| formula | symmetry | case | method | result |
|---|---|---|---|---|
| Zn4Cu4Ca | - | (101) thin film, ~11 Å thick, indexed on the ordered crystal's axes, outermost Cu replaced by Li | r2SCAN meta-GGA | WF 3.27 eV |
| rhombohedral YLi2RbCl6 | R-3 | neutral missing Y atom (V(Y)), simulation box of 40 atoms | GGA-PBEsol | net spin magnetization integrated over the cell 3 μ_B; largest atomic spin magnetic moment 0.401 μ_B |
| rhombohedral TaCaN2 | R-3m | (10-10) facet, 9.1 Å thick film | r²SCAN+SOC | electronic density of states near the Fermi level (within about 0.2 eV) 0.396 states/eV per atom |
| monoclinic SbTeBr | C2/m | neutral missing Te atom (V(Te)), pure-element reservoirs, 36-atom supercell | rVV10 | formation energy E_f 1.28 eV |